CsLiZnSe$_{2}$ (space group I-4m2, no. 119) by HSE -> theoretical smallest direct gap 2.992 eV, hole mass (harmonic mean over directions) 0.614 m_e
TaPO5 (space group P4/nmm) by DD-r2SCANH+SOC -> theoretical smallest direct gap 7.235 eV
Fr$_{3}$ScF$_{6}$ (space group I4/m, no. 87), at the lattice parameters of Fr$_{3}$LuF$_{6}$ by HSE -> theoretical smallest direct gap 7.677 eV
K$_{2}$Li$_{2}$ZrSe$_{4}$ (space group C2/m, no. 12) by HSE -> theoretical smallest direct gap 1.702 eV